Ta2NbCo2Cu (space group I4/mmm) by BEEF-vdW (remark: doubtful: it includes the strain energy of another functional's geometry) => enthalpy of formation 0.0 eV/atom
Zr3Ni4As2Sb2 (space group I-42m) by GGA-PBEsol => conduction-band effective mass 0.40 m₀
H2HgNCl (space group Pmma), neutral point defect N_i, 40-atom simulation cell by rVV10 => net spin magnetisation per cell 1 Bohr magnetons, largest local magnetic moment (spin contribution) 0.166 Bohr magnetons
CdI2-type SiS2, point defect Ni_Si, 1 of 9 replaced by rev-vdW-DF2 => substitutional energy 0.6 eV
MgCuIn4 (space group I4/mcm), point defect Li_Mg, 1 of 4 replaced by GGA-PBEsol => substitutional energy -0.4 eV
TiVC (space group I-42d) by WC => density of electronic states g(E) within roughly 0.4 eV on either side of the Fermi level 0.579 states/eV per atom
MoPt6Ni5 (space group Immm) by r²SCAN (remark: doubtful) => V/N 13 Å³ per atom
CuAu-type NiPt, point defect Zn_Ni, 1 of 16 replaced by r2SCAN+rVV10 (remark: doubtful: it includes the strain energy of another functional's geometry) => substitutional energy -0.9 eV
Ba2C2Br (space group C2/c) by TM => computed band gap 0.0 eV
BaH2O7Cl2 (space group C2/c), point defect P_O (site 4 of 4), 1 of 14 replaced by r²SCAN (remark: doubtful) => computed largest spacing between adjacent energy levels near the Fermi level 1.707 eV
TiPdSi (space group Pnma), Mn substituting for Ti, 12.5% Mn by r2SCAN+rVV10 (remark: doubtful: the moment doesn't fit the electron count, so bands are partly filled on this k-mesh) => net spin magnetisation per cell 3.247 Bohr magnetons, largest local magnetic moment (spin contribution) 3.901 Bohr magnetons
Ti3V2Al (space group Cmmm) by HSEsol => V/N 15 Å³ per atom